Computed values

- Ga4AlBN6 [P3m1]: PET-OMat-S (machine-learned potential) lowest optical phonon frequency at Γ (imaginary shown as negative) 76.04 1/cm
- Cu2GaScO4 [P-3m1]: DFT-PBEsol lowest optical phonon frequency at Γ (imaginary shown as negative) 42.96 1/cm, one-third of the trace of the high-frequency dielectric tensor 6.064, isotropically averaged refractive index n(λ → ∞) 2.462
- Ni2 V1 [I4/mmm, No. 139], at the lattice parameters of TaNi2: PET-OMat-S (machine-learned potential) lowest optical phonon frequency at Γ (imaginary shown as negative) 144.1 1/cm
- Bi2 Pd1 [I4/mmm, No. 139], ε_biax = -2.4% in the (001) plane: PBE+D3(BJ) lowest optical phonon frequency at Γ (imaginary shown as negative) 44.12 1/cm